First-principles data

crystal, space group, case, measured, method, result
Al4 Be1 S7, C2, temperature: 300, -, HSE06, HSE06 lattice thermal conductivity κ_lat in the c direction at 300 K from the phonon Boltzmann equation 16.73 W m⁻¹ K⁻¹
Sc2SnS5, C2/m, temperature: 300, -, HSE06, HSE06 lattice thermal conductivity κ_lat in the c direction at 300 K from the phonon Boltzmann equation 3.55 W m⁻¹ K⁻¹
gamma′-V2O5, -, temperature: 300, V2O5 (Pmmn): thermal conductivity 4.4 W/(m K) (298 K), HSE06, HSE06 lattice thermal conductivity κ_lat in the c direction at 300 K from the phonon Boltzmann equation 1.07 W m⁻¹ K⁻¹
3R-CuAlO2, -, temperature: 300, "thermal conductivity 3.5 W/(m K) (delafossite, 298 K)", HSE06, "HSE06 lattice thermal conductivity κ_lat in the c direction at 300 K from the phonon Boltzmann equation 76.83 W m⁻¹ K⁻¹; Δκ_L/κ_L from natural to isotopically pure composition (HSE06, 300 K) 1.8 %"
Mg2 Se4 Sn1, Cmmm, temperature: 300, -, HSE06, HSE06 lattice thermal conductivity κ_lat in the c direction at 300 K from the phonon Boltzmann equation 4.21 W m⁻¹ K⁻¹
Dy3 F1 O4, R-3m, temperature: 300, -, HSE06, HSE06 lattice thermal conductivity κ_lat in the c direction at 300 K from the phonon Boltzmann equation 2.16 W m⁻¹ K⁻¹
chrysoberyl (BeAl2O4), -, "temperature: 300, grain: 20", "thermal conductivity 0.23 W/(cm K) (alexandrite, 300 K)", HSE06, HSE06 lattice thermal conductivity κ_lat in the c direction at 300 K from the phonon Boltzmann equation 34.78 W m⁻¹ K⁻¹
O7 Ti1 V2, P2_1/c, temperature: 300, -, HSE06, HSE06 lattice thermal conductivity κ_lat in the c direction at 300 K from the phonon Boltzmann equation 1.91 W m⁻¹ K⁻¹